Calculated properties

At the SevenNet-0 (machine-learned potential) level, monoclinic TlSbF4 in C2, monoclinic (remark: doubtful: it relaxed to a cell whose proportions differ from the given one's by over 8%) shows a bulk modulus K of 12 GPa. At the r2SCAN meta-GGA level, SbIr7 in Fm-3m shows a bulk modulus K of 328 GPa. According to GGA-PBEsol, cubic Ni7Sb in Fm-3m, cubic has a bulk modulus K of 207 GPa. According to PET-OMat-S (machine-learned potential), V2PdAu in P4/mmm has a bulk modulus K of 172 GPa. At the PET-OMat-S (machine-learned potential) level, monoclinic Co2Pd3Pt4 in C2/m, monoclinic shows a bulk modulus K of 190 GPa. According to r2SCAN meta-GGA, orthorhombic ZrRhPdAg in Pmmm, orthorhombic (fixed ZrRhPdCu cell) has a bulk modulus K of 255 GPa. According to SevenNet-0+D3(BJ) (machine-learned potential), tetragonal Al3PAs2 in I-4m2, tetragonal has a bulk modulus K of 82 GPa. According to MACE-MPA-0+D3(BJ) (machine-learned potential), rhombohedral YAgSeTe in R-3m, rhombohedral has a bulk modulus K of 55 GPa.